Calculated properties

- 2H-tungsten(IV) selenide: HSE06+D3 computed energy band gap 1.52 eV [measured: band gap = 1.2 eV (2H, bulk, indirect)]
- BaLaO₆RuSr (R3, No. 146), +3% axial strain along [11-20] at fixed cross-section: hybrid DFT (HSE06) (remark: not the ground state) highest spin moment of any atom 1.897 Bohr magnetons, E(ε) − E(0) 8.462 meV atom⁻¹, uniaxial stress (tension positive) 5.832 GPa
- F₆GaSc (Fm-3m, No. 225): hybrid DFT (HSE06) density 3.196 g/cc, mean nearest-neighbour distance 1.904 Å, lattice constant a 7.804 Å, average Ga-site bond length (6 nearest neighbors) 1.889 Å
- GeK₂SeTe (P2₁/m, No. 11): BEEF-vdW conduction-band effective mass 0.37 m0
- Sc2Ga2AlN5 (R3m): PET-OMat-S (machine-learned potential) isotropic shear modulus μ (Hill approximation) 65.95 GPa, Hill-averaged Young's modulus 172.6 GPa, C11 268.0 GPa, C12 94.44 GPa, C13 81.23 GPa, C33 306.8 GPa
- CuIn₂LiSe₄ (I-42m, No. 121): DFT (PBEsol) bulk modulus K 47 GPa
- SiC (carborundum) (I2₁2₁2₁, No. 24): DFT (r2SCAN) lattice constant a 4.378 Å, b 4.475 Å, c lattice constant 8.969 Å, density 3.031 g/cc, mean nearest-neighbour distance 1.802 Å, shortest Si–neighbor distance in the first coordination shell 1.920 Å [measured: SiC (4-layer polytype, P63mc): density = 3.2 g/cm³ (ceramic, sintered, mixed 4H/6H, powder with 1.69 wt% O)]
- MnPd₅ (P-62m, No. 189), strained +6.75% in shear between [1-100] and [11-20]: PET-OMat-S (machine-learned potential) (remark: not the ground state) E(ε) − E(0) 9.029 meV atom⁻¹, stress in shear 2.661 GPa